DFT results

amorphous HfO2 surface bearing 6.7 OH groups per nm², reaction [C2H5O]* + Hf(MeCp)2Me(OMe) → Me* + [C2H5O]Hf(MeCp)2(OMe) (Hf(MeCp)2Me(OMe) = methoxo(methyl)bis(methylcyclopentadienyl)hafnium) at a full inhibitor layer of ethanol (bound by EtOH + OH* → C2H5O* + H2O; 5.9 per nm²), less one molecule per cell,, 1.19 nm² slab cell, gas phase at 10 Pa
functional: transition-state theory on r2SCAN+rVV10
remark: not checked against measurements; from a constrained structure, not a true saddle; one patch of a glass that a learned potential made; with estimated vibrations
log10(ν / s⁻¹) of the reaction out of the adsorbed state at 250 °C: 10.8
decadic logarithm of the rate coefficient in s⁻¹ for reaction out of the adsorbed state at 250 °C: -16.0